| Formula | Space group | Case | Method | Remark | E_f [eV per atom] |
|---|---|---|---|---|---|
| In₄Al₂P₃As₃ | R3, No. 146 | - | r2SCAN | - | -0.45 |
| BaAg₄As₂ | P4₂/mnm, No. 136 | - | PET-MAD-S 1.6 (machine-learned potential) | - | -0.41 |
| BaMgBiH | P4/nmm, No. 129 | - | r²SCAN+SOC | doubtful: it includes the strain energy of another functional's geometry | -0.77 |
| Pb₂ZnSnSe₂Te₂ | P1̄, No. 2 | - | SOGGA | doubtful: it includes the strain energy of another functional's geometry | -0.29 |
| Ti2TaMoPt4Al8 | Fmm2 | - | vdW-DF3-opt1 | doubtful: it includes the strain energy of another functional's geometry | -0.46 |
| Pt₂Ni₃GeSi₃ | Amm2, No. 38 | - | LAK | doubtful: it includes the strain energy of another functional's geometry | -0.27 |
| Ga4Al2PSb5 | R3 | - | PBEsol | - | -0.13 |
| AuCoF₆ | P1̄, No. 2 | free-standing 2D crystal, 1-layer slab | r2SCAN | doubtful: it includes the strain energy of another functional's geometry | -1.61 |
| Mg2SnO4 | Cmc21 | - | TPSS | doubtful: it includes the strain energy of another functional's geometry | -2.32 |
| Zr₂Co₂Al | Immm, No. 71 | - | HSE06 | doubtful: it includes the strain energy of another functional's geometry | -0.24 |
| In2Se2S3 | C2/m | - | r²SCAN+D3(BJ) | - | -0.42 |
| V₂W₄CN₅ | P3m1, No. 156 | - | SevenNet-0 (machine-learned potential) | - | -0.44 |
| Pd₂AuSn₄ | C2/m, No. 12 | - | PBEsol | - | -0.36 |
| CsHg₂GaTe₄ | I222, No. 23 | - | r2SCAN | - | -0.54 |
| YRu4As10P2 | P1 | - | PBEsol | - | -0.49 |
| Sn₂Te₅ | C2/m, No. 12 | - | optB86b-vdW | doubtful: it includes the strain energy of another functional's geometry | -0.08 |
| YInSe₃ | R3m, No. 160 | - | r²SCAN+D3(BJ) | - | -1.43 |
| TaAlCu₄ | F4̄3m, No. 216 | - | AM05 | doubtful: it includes the strain energy of another functional's geometry | 0.05 |
| Sr₂LaFeO₆ | Fm3̄m, No. 225 | - | HSE06 | not the ground state | -2.36 |
| BaSrMg₂Bi₄ | I4mm, No. 107 | - | SOGGA | doubtful: it includes the strain energy of another functional's geometry | -0.63 |
| GaAlNAs | Pmn2₁, No. 31 | - | r²SCAN+D4 | - | -0.68 |
| CsBiSTe | R3m | - | HSE06 | - | -0.72 |
| Ag₇Cu₃ | P4mm, No. 99 | - | LDA | doubtful: it includes the strain energy of another functional's geometry | 0.06 |
| Sc₆Sn₂O | Fm3̄m, No. 225 | - | HSE06 | doubtful: it includes the strain energy of another functional's geometry | -1.05 |